With r2SCAN, we obtain for an O atom (bonded to 1 In and 3 Ga at 1.85 to 2.19 Å) in amorphous InGaZnO4 cooled from the melt at 3 K/ps (defect-free, quenched sample 7) (remark: such values missed their lab check; a learned potential made the glass) a C_Q (e²qQ/h) of ¹⁷O of -2.83 MHz and a η (EFG) of 0.42.

With r2SCAN, we obtain for V_O + 2H near the interface of a-Al2O3 on bixbyite In2O3(001) (0.1 Å into the amorphous Al2O3 from interface 1) (remark: one site in one model; includes a wider rearrangement of the stack; not checked against measurements) an Eb relative to 2 free H atoms (positive if bound), at fixed charge q = +1 of 2.25 eV and an Eb relative to 2 free H atoms (positive if bound), at fixed charge q = 0 of 3.63 eV.

With rev-vdW-DF2, we obtain for SiClF2 on the Co/Si-terminated (110) surface of CoSi2 a shortest adsorbate-to-substrate Si–Co bond distance of 2.23 angstrom, a minimum Si-Si bond length between adsorbate and surface of 2.92 angstrom, a shortest adsorbate-to-substrate Cl–Co bond distance of 2.44 angstrom, a fluorine–silicon bond length in the adsorbate of 1.61 angstrom and a silicon–chlorine bond length in the adsorbate of 2.27 angstrom.

With r2SCAN, we obtain for the O-Hf pair (O_i–Hf_In) in bixbyite indium(III) oxide [Ia-3] (charge -1, on the In site with 6 O at 2.13 to 2.23 Å) (remark: such values missed their lab check) a ΔEB(O 1s) w.r.t. perfect bulk (initial-state approx., 1 atom, 1.0 Å from defect center) of -1.63 eV, an O 1s BE shift vs. the defect-free crystal in the initial-state approximation (single atom 2.1 Å from the defect centre, 3rd highest in value of 3 environments at this distance) of -1.01 eV, an O 1s BE(defective) − BE(pristine), initial state only, single atom, 2nd highest value of 3 kinds of site at 2.1 Å from the defect centre of -0.68 eV, an initial-state O 1s core-level binding-energy shift relative to the perfect crystal (single atom 2.1 Å from the defect center, highest value among 3 inequivalent sites at that distance) of -0.53 eV, a ΔEB(O 1s) w.r.t. perfect bulk (initial-state approx., 1 atom, 2.6 Å from defect center) of -0.35 eV and a ΔEB(O 1s) w.r.t. perfect bulk (initial-state approx., 1 atom, 3.0 Å from defect center) of -0.36 eV.

Calculations on Gd incorporated on the In sublattice in ordered In0.125Al0.875N [Cm] (an ordered alloy) with HSE06 yield a full width at half maximum of the emission band at 300 K for electron capture at charge +1 of 0.57 eV.

With optB88-vdW//r2SCAN+rVV10, we obtain for the reaction CCTBA → Co2(CO)5(C6H10)* + CO (CCTBA = dicobalt hexacarbonyl tert-butylacetylene) on non-crystalline SiO2 with 4.1 surface OH groups per square nanometer (1.45 nm² cell) (remark: not checked against measurements; one patch of a glass that a learned potential made; the slab has a lower form) a reaction energy before product desorption, relative to the separated reactants of 0.08 eV, a ΔE, separated reactants → separated products of 0.42 eV and a reaction energy for desorption of the gaseous product of 0.34 eV.

Calculations on Pd incorporated on the Ru sublattice in CsCl-type ruthenium aluminide with PBEsol (remark: not checked against measurements) yield a one third of the trace of the isotropic elastic dipole tensor, Tr(P)/3 (positive if the defect expands the lattice) of 1.2 eV.

Calculations on the gas-phase reaction SiCl3(CH2CH2CH3) + Si(NH2)(OSiH3)3 → SiCl2(NH2)(CH2CH2CH3) + SiCl(OSiH3)3 (second reactant: a molecular model of an amino group on oxide; surface modeled: silicon oxynitride) with PW6B95-D3(BJ)//ωB97X-D3(BJ) (remark: not checked against measurements) yield a H(TS) − ΣH(isolated starting reactants) at 298 K for step 1 of 2 on the singlet path of 35.6 kJ/mol.

Calculations on cleavage of oxygen from surface-bound OSiO, with SiO and O both staying adsorbed, on tetragonal WSi2(112) terminated by silicon with rev-vdW-DF2 (remark: this method missed its lab check; the surface itself rearranges) yield an activation energy from the adsorbed reactant of 0.81 eV.

With r2SCAN-D4/SMD//B3LYP-D4, we obtain for the aqueous cleavage of the Ge-H bond of GeH(GeH3)2-H (a cluster model of germanium) by OH⁻ (4 further explicit waters, etchant at 1 mol/L, direct path with no adduct) (remark: this method missed its lab check; ωB97M-V's barriers for Ge and SiGe are far above those from measured etch rates) a Gibbs free energy barrier at 25 °C (largest rise from the reactants or any preceding minimum) of 120.7 kJ/mol and a decadic logarithm of the Eyring–Polanyi rate per bond in s⁻¹ at 25 °C with etchant at 1 mol dm⁻³ of -8.3.

With B2GP-PLYP-D3(BJ)//ωB97X-D3(BJ), we obtain for the gas-phase dissociative ionization e⁻ + MoOCl(NMe2) → MoOCl⁺ + NMe2 + 2 e⁻ (remark: not checked against measurements; a ground state's spin is unsure) a thermochemical reaction threshold ΔE(0 K) of 11.70 eV.

With r2SCAN-D4/SMD//B3LYP-D4, we obtain for HF-induced rupture of the Si–Si bond in the model silicon cluster Si(SiH3)(OH)2-SiH3 in water with HCl present (3 further explicit waters, etchant at 1 mol/L, its parts already together, associative path) (remark: this method missed its lab check) a G_rel of the reactant complex (RC) at 25 °C, with the infinitely separated reactants set to zero of 13.0 kJ/mol, a G_rel of the Si–F bond-forming, H-transfer transition state TS1 (25 °C, zero at separated reactants) of 63.7 kJ/mol, a Gibbs free energy change for forming the intermediate adduct from the separated reactants at 25 °C of 56.0 kJ/mol, a ΔG(25 °C) for separated reactants → TS2 (2 H transfers accompanying Si–Si cleavage) of 87.0 kJ/mol and a G(product complex) − G(separated reactants) at 25 °C of -103.3 kJ/mol.

With transition-state theory on optB88-vdW//r2SCAN+rVV10 (no better than guessing on published processes), we obtain for the initial uptake of HfCl4 after the inhibitor benzotriazole (100 Pa; a full layer wherever it stays) on bare W(110) versus amorphous Si3N4 with 4.3 NH2 and 4.3 NH per nm² (precursor at 10 Pa) (remark: r2SCAN+rVV10 missed its lab check on sticking probabilities; first steps on ideal surfaces, not a film's selectivity; one patch of a glass that a learned potential made; the limits are for a further step that takes 1 s or no time; the slab has a lower form; this approach missed its lab check on selectivity; uptake on Si3N4 is rough; uptake on W(110) may be too high) a lower limit of log10 r_uptake(W(110)) − log10 r_uptake(Si3N4) at 250 °C of 16.0, a lower limit of log10 r_uptake(W(110)) − log10 r_uptake(Si3N4) at 350 °C of 11.5, a maximum log10 ratio of uptake rates, W(110) over Si3N4, at 250 °C (upper bound) of 17.4 and a maximum log10 ratio of uptake rates, W(110) over Si3N4, at 350 °C (upper bound) of 15.5.

Calculations on the gas-phase electron-impact dissociative ionization SiCl2(AsH3) + e⁻ → Cl⁺ + SiCl(AsH3) + 2e⁻ with B2GP-PLYP-D3(BJ)//ωB97X-D3(BJ) (remark: not checked against measurements) yield a thermochemical reaction threshold ΔE(0 K) of 17.06 eV.

Calculations on polar o-HfO2 with 12.5% of the cations replaced by Ce ((001) film at 0% biaxial strain, one quasi-random Hf28Ce4O64 cell) with PBEsol (remark: not checked against measurements) yield a ⟨ε^S⟩, static relative permittivity of 25.1, a through-thickness static dielectric constant at fixed strain of 26.1, an ε∞ (mean) of 5.50, a long-axis (a) static dielectric constant, strain-clamped of 22.1, a static relative permittivity εr along the b axis at constant strain of 26.9 and an ε33^S (static, polar axis c) of 26.1.

With transition-state theory on rev-vdW-DF2 with r2SCAN+rVV10's prefactor, we obtain for a single ruthenium adatom on the (111) surface of TiN with a full monolayer of fluorine where the next nitrogen layer would be (remark: the same calculation in r2SCAN+rVV10 missed its lab check on barriers; an idealized termination) a single-path hopping rate in the most favorable direction at 25 °C of 1.9e-06 s⁻¹, a single-path hopping rate in the most favorable direction at 100 °C of 0.0099 s⁻¹, a single-path hopping rate in the most favorable direction at 250 °C of 170 s⁻¹ and a single-path hopping rate in the most favorable direction at 400 °C of 37000 s⁻¹.

Calculations on the reaction Br(g) → Br(surface) on Br-covered Ir(111) at a coverage of 3.9 Br atoms/nm², starting from the clean surface (0.76 nm² cell) with RPBE//r2SCAN+rVV10 (remark: r2SCAN+rVV10 missed its lab check) yield a mean energy change of the reaction on going from zero to this coverage of -2.27 eV.

Calculations on the band of the wag of CH2 bonded to C and N (mixed with the umbrella of CH3 bonded to C; 3 modes per cell) at the reacting site after the step O-H* + Hf(NEtMe)4 → O-Hf(NEtMe)3* + HNEtMe on OH/H-terminated Si(100)-(2×1) (one of each per dimer, all OH on the same side of the dimer row) (1.2 nm² cell) with PBEsol (remark: not checked against measurements; the product may have lower forms; rough, from few k-points) yield an in-plane IR intensity per cell (x + y) of 5.6 km/mol.

Calculations on H interstitial in amorphous In-Ga-O (In:Ga = 1:1) (Fermi level at the conduction band minimum, against ½H2) with HSE06 (relaxed in HSE06) (remark: a learned potential made the glass; not checked against measurements; some of its traps are shallow in r2SCAN, and may ionise in a larger cell) yield a σ of the defect formation energy E^f over all sampled sites for q = -1 of 0.40 eV.

With rev-vdW-DF2, we obtain for ZrF4 on the bare copper (111) surface (coverage 1.14 per nm², intact) (remark: the same calculation in r2SCAN+rVV10 missed its lab check) an adsorbate binding energy Eb (more negative = stronger binding) of -0.33 eV.

With r2SCAN-D4/SMD//B3LYP-D4, we obtain for the Ge–Si bond-breaking step for Ge(OSiH3)3-SiH3 + HF2⁻ in aqueous solution (cluster model of the SiGe underlying the native oxide) (3 further explicit waters, etchant at 1 mol/L, associative path) (remark: this method missed its lab check) a G(product complex) − G(separated reactants) at 25 °C of -28.5 kJ/mol.

With r2SCAN+rVV10, we obtain for one Xe atom in Si30C10O55H30 supercell representing OSG (SiCOH) with 1 terminal methyl per 3 Si (at one cell's lowest site, centred 3.11 Å from the nearest atom of the undisturbed glass, closest contact Xe to H 3.24 Å, at rest) (remark: the glass is a bond-switching model) a net charge on the Xe atom by Bader partitioning of 0.03 e, a maximum atomic displacement of the glass of 0.15 angstrom and a host strain energy of 0.00 eV.

With transition-state theory on r2SCAN+rVV10, we obtain for the reaction Si-C + H2O → Si-OH + H-C of one molecule with one Si-C bond in amorphous SiBCN with 8 at.% H (Si28B24N54C8H10 model) (at one 1.81 Å bond picked as typical, with the attacked Si bonded to 2 N and 2 C, and the leaving C to 2 B and 2 Si at angles of 81°, 104° and 132° to the bond) (remark: not checked against measurements; the glass is a bond-switching model; other bonds change too; this glass's gap and easiest reactions may be those of defects; may be several orders of magnitude too high; the attacked bond doesn't fully break; no tunnelling or back reaction) an intrinsic rate constant at 25 °C with the molecule in place at the bond (log10 of the value in s⁻¹) of -38.5 and a log₁₀ of the pseudo-first-order rate constant per bond in s⁻¹, in equilibrium with gas at 1 bar and 25 °C of -38.5.

With HSE06-D3(BJ)//r2SCAN+rVV10 with a ωB97M-V cluster correction, we obtain for the etch step (*N)2(*NH)Si(OH) + H2O(g) → (*N)2Si(OH)2···*NH2 (H2O adding across the Si-N back bond (to *NH)) on β-Si3N4(0001) surface with 6.0 NH2 groups and 6.0 NH groups per nm² (1.50 nm² cell) (remark: r2SCAN+rVV10 missed its lab check on barriers) an activation barrier relative to the adsorbed reactants of 2.14 eV, a TS energy relative to isolated reactants of 1.62 eV and a backward barrier of 0.57 eV.